First-principles data

* Ca6HfO8 [Fm-3m]: r²SCAN+rVV10 formation energy per atom -3.40 eV per atom
* Y2GaP [Cmcm]: r²SCAN (remark: without scattering by electrons; metallic, and in good metals electrons carry most of the heat; the lattice part leaves out scattering by electrons, so may be too high) carrier thermal conductivity at 300 K according to the Wiedemann–Franz law 19.00 W/m·K, BTE-calculated LTC along the a axis at 300 K using r2SCAN 10.93 W/m·K, lattice contribution to the thermal conductivity along b at 300 K (Boltzmann transport, r2SCAN meta-GGA) 4.44 W/m·K, lattice contribution to the c-axis thermal conductivity at 300 K from Boltzmann transport theory at the r2SCAN level 12.83 W/m·K, Tr(κL)/3 of the isotopically pure material at 300 K (BTE, r2SCAN functional) 9.48 W/m·K, κL along the highest-κ direction at 300 K (r2SCAN, BTE) 12.83 W/m·K
* wurtz-stannite Cu2MgSiS4: r²SCAN+rVV10 BTE-calculated LTC along the a axis at 300 K using r2SCAN 5.55 W/m·K, lattice contribution to the thermal conductivity along b at 300 K (Boltzmann transport, r2SCAN meta-GGA) 4.22 W/m·K, lattice contribution to the c-axis thermal conductivity at 300 K from Boltzmann transport theory at the r2SCAN level 5.15 W/m·K, phonon mean-free-path at a normalised accumulated thermal conductivity of 0.5 at 300 K (Peierls–Boltzmann equation, r²SCAN) 137.3 nm, Tr(κL)/3 of the isotopically pure material at 300 K (BTE, r2SCAN functional) 5.01 W/m·K, relative weight of four-phonon processes in the scattering of heat-conducting phonons at 300 K (r2SCAN Boltzmann transport) 12.0 %
* Sr2Zn7 [Cmcm]: r²SCAN formation energy per atom -0.16 eV per atom